Computed values

HSEsol gives Ag16Cd7SnSi8Se24S8 (space group Cm, no. 8) an E_f of -0.46 eV/atom. HSEsol gives AgCd2InSe4 (space group I-42m) an E_f of -0.63 eV/atom. HSE06 gives InGaO3 (space group R-3, no. 148) an E_f of -1.75 eV/atom. r2SCAN gives Tl2Rh2O7 (space group Fd-3m, no. 227) an E_f of -0.90 eV/atom. r2SCAN+rVV10 gives Rb2Mo3Tc3Sb3Se3 (space group Pm, no. 6) (without spin polarization) an E_f of -0.49 eV/atom. HSE06+D3 predicts that Cd2Al2Te5 (space group C2, no. 5) has an E_f of -0.49 eV/atom. r2SCAN+U+rVV10 gives FeMoO4 (iron(II) molybdate) (space group P-1, no. 2) an E_f of -1.82 eV/atom. Experiment gives FeMoO4 (phase not stated) a formation enthalpy of -1075 kJ/mol (298 K). r2SCAN predicts that NbO-type rhenium mononitride has an E_f of -0.05 eV/atom. r2SCAN+U gives K2Ni2O3 (space group I213) an E_f of -1.12 eV/atom. r2SCAN+rVV10 gives KCa11Sb6 (space group P4/nmm) an E_f of -1.02 eV/atom. PBEsol predicts that Ta6W5SnSb (space group P4mm, no. 99) has an E_f of -0.06 eV/atom. r2SCAN+U predicts that Ba2CaLaFe4O10 (space group Pmmm, no. 47) has an E_f of -2.49 eV/atom. r2SCAN gives CaCu3 (space group R-3m) an E_f of -0.10 eV/atom. r2SCAN predicts that Li4ZnN2 (space group R-3m, no. 166) has an E_f of -0.48 eV/atom. r2SCAN+rVV10 predicts that Ba5Ag6C32 (space group P2/m) has an E_f of -0.09 eV/atom. r2SCAN gives CsAlGeO4 (space group Pmma, no. 51) an E_f of -2.42 eV/atom. r2SCAN gives Nd2Si3O9 (space group P63/mcm, no. 193) an E_f of -3.31 eV/atom. r2SCAN+rVV10 gives V7CH3Se14 (space group P3, no. 143) an E_f of -0.71 eV/atom. r2SCAN predicts that Gd2VO2Se2 (space group R-3m, no. 166) has an E_f of -2.67 eV/atom. r2SCAN predicts that HfZr7AgAl2Pb4N4 (space group Pm) has an E_f of -0.92 eV/atom. r2SCAN gives Ti7TaC8 (space group Fm-3m, no. 225) an E_f of -0.98 eV/atom. r2SCAN predicts that FeCo2Ni2 (space group P-4m2) has an E_f of -0.08 eV/atom. r2SCAN predicts that Zr16Ge16Sb5As2Te9 (space group P2, no. 3) has an E_f of -0.79 eV/atom. r2SCAN gives Ba9W7O27 (space group R-3m) an E_f of -2.81 eV/atom.